At the GGA-PBEsol level, the (100) facet of Al2InP2Sb [I-4m2] (8.2 Å thick film) shows a calculated smallest valence-to-conduction band gap at the same k-point of 1.098 eV. At the TM level, BiCa8SbTe4Br2 [C222] (remark: doubtful: it includes the strain energy of another functional's geometry) shows a formation energy from the elements of -1.6 eV per atom. According to PBEsol+DMFT, a (100) film of FePt2Ni (about 9 Å thick) has a largest long-lived d-shell local moment in the paramagnetic state of 2.905 μ_B and a largest instantaneous d-shell moment m_inst of 3.026 μ_B. According to HSE, the (010) surface of AgH3NBr [P21/m] (14.8 Å film) has a slab thickness d between the centres of the outermost atoms of 14.13 angstrom and a shortest nearest-neighbor distance of 1.012 angstrom. According to HSE, a two-dimensional (2D) nanosheet of AlCoCl6 has an ionization potential of 8.6 eV. At the GGA-PBEsol level, Nb6Co2BiSb [Pm] shows an isotropic aggregate VP of 4.996 km/s, a vt (polycrystal) of 2.515 km/s and an elastic Debye temperature θD of 321.9 K. According to GGA-PBEsol, the (010) facet of Al3Ag [Pmmn] (8.0 Å thick film) has a specific surface energy of 1.1 J/m^2. According to r²SCAN, FeCo3 [P-3m1] has a DOS within ~0.4 eV of EF of 0.882 states/eV per atom, a spin polarization near the Fermi level of -71.40 % and a largest local spin magnetic moment μ_spin of 2.591 μ_B. At the HSE level, ZnHg2MgS4 [P3m1] shows a calculated largest energy gap near the Fermi level of 1.369 eV and a calculated gap between the highest occupied and lowest unoccupied levels of 1.369 eV. According to GGA-PBEsol, a neutral Ag vacancy in Ca2RuAgO6 [R3] (40-atom cell) has a net spin magnetization integrated over the cell of 3 μ_B and a largest local spin magnetic moment μ_spin of 0.506 μ_B. At the vdW-DF-cx level, Zn4Pd4La3 [C2/m] shows a DOS within ~0.4 eV of EF of 0.550 states/eV per atom. At the HSE level, the (100) facet of InZrSc2 [I4/mmm] (10.9 Å thick film) shows a work function of 3.5 eV. According to GGA-PBEsol, GaCo2Hf [P63/mmc] has a C33 of 262.3 GPa, a C44 of 66.74 GPa and a Voigt-Reuss-Hill Poisson ratio ν_VRH of 0.336. According to GGA-PBEsol, the (100) facet of Sn4CdTe5 [I4/m] (9.8 Å thick film) has an electron affinity χ of 4.1 eV. At the r²SCAN level, neutral interstitial zirconium in ZrMnNa2Se4 [P2/m] (32-atom supercell, referenced to the pure elements) (remark: not the ground state) shows an E_f of -0.1 eV. At the HSE level, As substituting for P (site 1 of 2) in NaP2SbS6 [P21] (1 in 8) shows a calculated largest energy gap near the Fermi level of 3.079 eV and a calculated gap between the highest occupied and lowest unoccupied levels of 3.079 eV.